rev-vdW-DF2 predicts that CCHCHCHCO adsorbed on Ir(100) has a d_min(C–Ir), adsorbate C to surface Ir of 2.01 Å, a largest C-C bond length inside the adsorbate of 1.51 Å, a carbon–hydrogen bond length in the adsorbate of 1.10 Å and a carbon–oxygen bond length in the adsorbate of 1.21 Å.